We ran DFT-r2SCAN on Na substituting for Al (Na(Al)) in α-alumina [R-3c] (charge +1, C3 symmetry) (remark: the ground state's spin is unsure) and found that its average distance between the defect Na atom and 3 neighboring O atoms is 2.081 Å and its total magnetic moment (spin contribution) is 3 μ_B.